DFT results

Task: estimate the PBEsol result for CaCd2As2 in P-3m1 (in the CaCd2P2 lattice).
Answer: elastic constant C33 113.8 GPa, elastic constant C44 36.15 GPa, Poisson's ratio (Hill) 0.297, v_L (polycrystal) 4.515 km/s, transverse sound velocity v_t of the polycrystalline aggregate 2.426 km/s and θ_D^el 289.4 K

Task: estimate the PBEsol result for Ge2BiSb3Se8 in Pm.
Answer: D(E) averaged from about 0.4 eV below to about 0.4 eV above E_F 0.353 states/eV per atom

Task: estimate the r2SCAN result for NbW2Si6 in Fmmm.
Answer: D(E) averaged from about 0.2 eV below to about 0.2 eV above E_F 0.254 states/eV per atom

Task: estimate the PBEsol result for Ni3O4 spinel (+1.2% shear deformation between [001] and [110]).
Answer: average nearest-neighbor distance 1.890 Å, min. O–1NN distance 1.875 Å and longest O–neighbour distance in the first coordination sphere 1.929 Å

Q: What does LDA give for HfNbV2Se8 in P2/m?
A: The V/N is 20 Å3/atom.

Task: estimate the PBEsol result for Ge3Sn in P63mc.
Answer: density 5.436 g/cm³, average nearest-neighbor distance 2.505 Å, cell parameter a 4.166 Å, unit cell dimension c 13.68 Å and average nearest-neighbor distance at the 4-coordinate Sn site 2.609 Å

Q: What does PET-OMAD-S (machine-learned potential) give for W2MoSi6 in C222 (+3% biaxial strain in the (001) plane, other dimensions held)?
A: The E_strained − E_unstrained is 32.80 meV/atom and the direction-averaged in-plane stress σ_ip (positive for tension) is 12.20 GPa.

Task: estimate the PET-OMAD-S (machine-learned potential) result for HfGe in F-43m (in the PbGe lattice) (remark: without LO-TO splitting).
Answer: maximum zone-center phonon frequency (no LO-TO splitting) 163 cm^-1

Q: What does WC give for RuCoNi2Si8 in P2/m?
A: The D(E) averaged from about 0.4 eV below to about 0.4 eV above E_F is 0.293 states/eV per atom.

Q: What does LDA give for Mg3SbH3 in Pm-3m?
A: The electron band mass is 0.22 m_0.

Q: What does SCAN give for W2Mo2Ge3Si5 in Pm?
A: The V/N is 14 Å3/atom.

Task: estimate the PBEsol result for OsPSb in Pmn21.
Answer: calculated electronic band gap 0.3 eV